First-principles data

DFT-r2SCAN gives Al2NiAg (R3m) a computed Eg of 0.0 eV.
DFT-HSE06 predicts that LuAgOS (I-4m2) has a computed Eg of 0.7 eV.
HSE06@PBE predicts that InAlP2 (R3m) (8 GPa) has a computed Eg of 1.9 eV. Measurements on Al0.5In0.5P (alloy, F-43m) find a smallest direct gap of 2.61 eV (film, 6e+17 carriers per cm³, p-type cladding layer in laser structure, photoreflectance).
HSE06@PBE gives SrPbHf2O6 (P42/mcm) a computed Eg of 4.4 eV.
B3LYP gives InGaPAs (R3m) ((0001) plane strained biaxially by +1.5%) a computed Eg of 1.0 eV.
DFT-r2SCAN gives ZrPtSi (F-43m) a computed Eg of 1.5 eV.
DFT-HSE06 predicts that CuAu-I ordered GaInAs2 (P-4m2) (1.5 GPa) has a computed Eg of 0.8 eV. In the lab, Ga0.5In0.5As (alloy, F-43m) at ambient pressure shows a band gap of 0.81 eV.
PBE0@PBE predicts that HfZrSe4 (C2/m) (+2.25% shear deformation between [010] and [001]) (remark: doubtful: the step to a band edge, which was taken from another method's bands, may not hold here) has a computed Eg of 1.4 eV.
DFT-PBEsol predicts that AlPb2NbO6 (Pmm2) has a computed Eg of 1.4 eV.
HSEsol predicts that In4Cl3Br (P4/mmm) (at 4.5 GPa) has a computed Eg of 0.8 eV.
GW (G₀W₀@PBE) gives Sb2AlP2As (P3m1) a computed Eg of 0.9 eV.
DFT-r2SCAN predicts that MnSnN2 (C2/m) ((010) plane strained biaxially by +2.4%) (remark: doubtful: so small a gap may close between the k-points) has a computed Eg of 0.0 eV.
DFT-HSE06 gives CdSnS2 (P4mm) (1 GPa) a computed Eg of 0.0 eV.
DFT-PBEsol gives TaNbP2 (Imm2) ((001) plane strained biaxially by +2%) a computed Eg of 0.0 eV.
DFT-r2SCAN predicts that Ti3Ta3Al2C4 (P-3m1) (+4.5% shear deformation between [1-100] and [0001]) has a computed Eg of 0.0 eV.
DFT-PBEsol gives MgAl2HfO6 (R32) a computed Eg of 3.8 eV.
DFT-PBE predicts that PbZn2S2Se (P3m1) has a computed Eg of 0.4 eV.
DFT-HSE06 predicts that Rb2VNbO6 (Fm-3m) has a computed Eg of 1.6 eV.
DFT-HSE06 predicts that Sn3Si5 (Cmm2) (uniaxially strained by +1% along [100]) has a computed Eg of 0.4 eV.
LAK predicts that HfSnNO (R3m) has a computed Eg of 0.0 eV.
r2SCAN+rVV10 predicts that B2 AlRh (Pm-3m) (on the lattice of MnRh) has a computed Eg of 0.0 eV.
DFT-r2SCAN predicts that GeSiO4 (P21) has a computed Eg of 5.2 eV.
DFT-HSE06 predicts that ScGaN2 (Fd-3m) has a computed Eg of 2.6 eV.
r2SCAN+rVV10 gives W4S7Se (P3m1) a computed Eg of 0.9 eV.